First-principles data

EuB4O7 in Pmn2_1 (temp. 600 K) was studied in r2SCAN, where its median mean free path of heat-carrying phonons equals 9.6 nm, its median velocity of the phonons responsible for heat conduction equals 3.3 km s⁻¹ and its median phonon lifetime (heat-carrying modes) equals 5.5 ps.
Within r²SCAN+rVV10, Sc2Te3 in C2/m (temp. 600 K) is found to have a median mean free path of heat-carrying phonons of 26 nm, a median velocity of the phonons responsible for heat conduction of 1.9 km s⁻¹ and a median phonon lifetime (heat-carrying modes) of 12 ps.